With r2SCAN, we obtain for In3GaP2Sb2 (space group C2) (+1% biaxial strain parallel to (100)) a lowest optical phonon at the zone centre (negative if imaginary) of 55.29 cm⁻¹.

With r2SCAN, we obtain for Ba2CoGa (space group R3m) a lowest optical phonon at the zone centre (negative if imaginary) of 31.33 cm⁻¹.

With HSE06, we obtain for Y2Ge2O7 (yttrium pyrogermanate) (space group C2/m) (remark: doubtful: two programs disagree under PBEsol) a lowest optical phonon at the zone centre (negative if imaginary) of 61.35 cm⁻¹.

With PBEsol, we obtain for Pd5Pt (space group P4/mmm) a lowest optical phonon at the zone centre (negative if imaginary) of 66.06 cm⁻¹.

With HSE06, we obtain for Ba4SSe3 (space group P4/mmm) a lowest optical phonon at the zone centre (negative if imaginary) of 40.57 cm⁻¹.

With PBEsol, we obtain for CrTiSi3C5 (space group P3m1) (-1% biaxial strain parallel to (0001)) a lowest optical phonon at the zone centre (negative if imaginary) of 72.35 cm⁻¹.

Calculations on Mn2Fe (space group C2/c) with PBEsol yield a lowest optical phonon at the zone centre (negative if imaginary) of 154.9 cm⁻¹.

With HSE06, we obtain for Y2ZnPd3 (space group R-3m) a lowest optical phonon at the zone centre (negative if imaginary) of 58.05 cm⁻¹.

Calculations on Ta2AuMg (space group P4/mmm) with PBEsol yield a lowest optical phonon at the zone centre (negative if imaginary) of 86.19 cm⁻¹.

With PET-OMat-S (machine-learned potential), we obtain for Ca2La4CoNi3 (space group Cm) (-2% biaxial strain parallel to (001)) a lowest optical phonon at the zone centre (negative if imaginary) of 54.03 cm⁻¹.

With MACE-MPA-0 (machine-learned potential), we obtain for LaYPt2 (space group Amm2) (under biaxial strain of +1.6% in the (001) plane, other dimensions fixed) a lowest optical phonon at the zone centre (negative if imaginary) of 59.51 cm⁻¹.

Calculations on K2NaLiS2 (space group P-4m2) with PET-MAD-S 1.6 (machine-learned potential) yield a lowest optical phonon at the zone centre (negative if imaginary) of 92.37 cm⁻¹.

With r2SCAN, we obtain for gamma-triphosphorus pentanitride (space group Imm2) (pressure: 16 GPa) a lowest optical phonon at the zone centre (negative if imaginary) of 285.3 cm⁻¹, a mean lattice thermal conductivity at 300 K of 126.2 W/(m K) and a mean lattice thermal conductivity at 300 K with a single isotope of each element of 126.5 W/(m K).

Calculations on CaVZnF6 (space group P312) with MACE-MPA-0+D3(BJ) (machine-learned potential) yield a lowest optical phonon at the zone centre (negative if imaginary) of 112.2 cm⁻¹.

With r2SCAN, we obtain for MgHg3S2Te2 (space group R3m) (+2% biaxial strain in the (0001) plane) a lowest optical phonon at the zone centre (negative if imaginary) of 16.52 cm⁻¹.

Calculations on Ag3NbS2TeSe (space group Cm) (under biaxial strain of +2% in the (001) plane, other dimensions fixed) with PBEsol yield a lowest optical phonon at the zone centre (negative if imaginary) of 46.28 cm⁻¹, a mean electronic relative permittivity of 6.026 and a long-wavelength refractive index (mean over directions) of 2.455.